Calculated properties

trigonal CCuNb2S2 in P3m1, -1.5% biaxial strain in (11-20), no Poisson relaxation
functional: PBEsol+DMFT
largest lasting moment of a d shell in the paramagnet: 0.060 μB
largest instantaneous moment of a d shell: 1.673 μB
mass enhancement of the quasiparticles: 1.064

MoTi3C4 in I4/mmm
functional: r2SCAN+SOC
density of states within about 0.2 eV of the Fermi level: 0.289 states/eV per atom

α-NaFeO2-type SrHfN2 in R-3m
functional: PET-OMAD-S (machine-learned potential)
shear modulus (Hill average): 120.0 GPa
Young's modulus (Hill average): 289.1 GPa
elastic constant C11: 328.0 GPa
elastic constant C12: 86.58 GPa
elastic constant C13: 72.40 GPa
elastic constant C33: 350.8 GPa

monoclinic Na3O8P2Y in C2/m
functional: r2SCAN
energy of formation: -2.77 eV per atom